Formula, Space group, Theory, Result
RuOF2, Cmmm, DFT-r2SCAN, shear modulus 27 GPa; tensile modulus 68 GPa
Cs2SnF4, Cmcm, DFT-r2SCAN, density ρ 4.20 g/cm³; energy above the lowest-energy combination of other phases 12 meV/atom; cohesive energy of the solid 3.91 eV/atom